When orthorhombic GaLa₃ (Cmcm, #63) is calculated with r2SCAN meta-GGA, the highest magnetic moment on any atom is 0.23 μB, the saturation magnetic polarisation J_s is 0.00 T, the abs((N_↑ − N_↓)/(N_↑ + N_↓)) at E_F is 0.0 % and the ferromagnetic stabilization energy relative to the lowest competing magnetic order is -5 meV per magnetic atom. When orthorhombic IrOBr₂ (Immm, #71) is calculated with vdW-DF3-opt2, the mass density is 7.38 g/cm3, the energy above the convex hull of competing phases is 135 meV per atom and the N(E_F) is 0.63 per eV per atom. We ran r²SCAN+rVV10 on tetragonal Li₂B₄O₇ (I4₁cd, #110) and found that its static dielectric constant κ is 7.2. In experiments on Li2B4O7 (I41cd), the static permittivity is 9.5 (single crystal, for (110)-<001> SAW cut). When orthorhombic AlPS₄ (I222, #23) is calculated with HSE06 hybrid DFT, the calculated bandgap energy is 3.55 eV. When monoclinic GaAgCs₂F₆ (C2/m, #12) is calculated with r²SCAN+rVV10, the mass density is 5.30 g/cm3, the energy above the convex hull of competing phases is 15 meV per atom and the E_coh is 4.04 eV/atom. We ran r2SCAN meta-GGA on rhombohedral BiK₃OSe₃ (R3m, #160) and found that its average volume per atom is 30.1 Å3/atom. We ran HSE06 hybrid DFT on orthorhombic MoPbSr₂O₆ (Cmc2₁, #36) and found that its calculated smallest valence-to-conduction band separation at the same k-point is 2.74 eV. We ran r2SCAN meta-GGA on Zr2N2S (P-3m1) and found that its electron density-of-states effective mass is 0.74 m₀, its effective electron mass m_n* in the direction of lowest mass is 0.35 m₀, its electron effective mass in the heaviest direction is 0.84 m₀, its CB to CB+1 separation ΔE at the CBM k-point is 1.94 eV, its hole DOS mass is 0.48 m₀ and its m_h* along the lightest direction is 0.41 m₀. We ran r²SCAN+D4 on SbCl5 (P63/mmc) and found that its mass density is 2.64 g/cm3 and its energy above the convex hull of competing phases is 22 meV per atom. When monoclinic MoRbO₃F (P2, #3) is calculated with r2SCAN meta-GGA, the average volume per atom is 17.2 Å3/atom. We ran r²SCAN+rVV10 on rhombohedral MgGe₂As₂S₂ (R3̄m, #166) and found that its calculated bandgap energy is 1.40 eV. When Sr2ZnWO6 (I4/m) is calculated with HSE06 hybrid DFT, the formation energy is -2.50 eV/atom. When Li2CeBr2Cl4 (C2/m) is calculated with r²SCAN+rVV10, the mass density is 3.42 g/cm3, the energy above the convex hull of competing phases is 46 meV per atom and the E_coh is 3.80 eV/atom. We ran r²SCAN+rVV10 on K2CuBAs2 (C2/m) and found that its magnetization M is 0.00 Bohr magnetons per atom. We ran r2SCAN meta-GGA on cubic AgSrH₃ (Pm3̄m, #221) and found that its magnetization M is 0.00 Bohr magnetons per atom. We ran r2SCAN meta-GGA on tetragonal HfBa₂O₄ (I4/mmm, #139) and found that its conduction-band effective mass is 0.56 m₀.